1. Sc2ZrGa4 (Immm): r2SCAN net moment 0.0 μB/atom
2. Tl2CrPu3O12 (C2/m): r²SCAN+U net moment 0.4 μB/atom
3. CuPuZrS4 (#74): r2SCAN net moment 0.7 μB/atom
4. MnCuAu2 (#59): r2SCAN net moment 1.1 μB/atom
5. Tl3PuCl6 (#14): r²SCAN+rVV10 net moment 0.5 μB/atom
6. ZnMoO2 (#166): r²SCAN+U net moment 0.0 μB/atom
7. MgMnGa4Se8 (#81): r²SCAN+rVV10 net moment 0.0 μB/atom
8. TlBaMoF6 (#163): r²SCAN+U net moment 0.3 μB/atom
9. Cs4(O2)F3 (#15): r²SCAN+rVV10 net moment 0.1 μB/atom
10. SrYRh6B4 (#47): r2SCAN net moment 0.0 μB/atom
11. Li2NbF6 (#162): r2SCAN net moment 0.0 μB/atom
12. Rh5IrPt4 (#123): r2SCAN net moment 0.1 μB/atom
13. copper niobate (CuNb2O6) (#5): r2SCAN net moment 0.1 μB/atom
14. CsMnTiBr6 (#5): r²SCAN+U+rVV10 net moment 0.7 μB/atom
15. Ba2MnTaO6 (#15): r²SCAN+U net moment 0.0 μB/atom
16. La4CoMn3O12 (#2): r²SCAN+U net moment 0.7 μB/atom
17. TaV14Mo (#65): r2SCAN net moment 0.0 μB/atom
18. VAl8 (#139): r2SCAN net moment 0.0 μB/atom
19. Gd3Si2S8Br (#15): r2SCAN net moment 0.0 μB/atom
20. Fr2LaF6 (#189): r2SCAN net moment 0.1 μB/atom
21. Ni3Rh3Pt2 (Pmmm): r2SCAN net moment 0.7 μB/atom
22. K3Y3PuSe8 (#166): r²SCAN+rVV10 net moment 0.0 μB/atom
23. NaCuF5 (C2/c): r2SCAN net moment 0.0 μB/atom
24. SrMnIrP2 (#119): r2SCAN net moment 0.0 μB/atom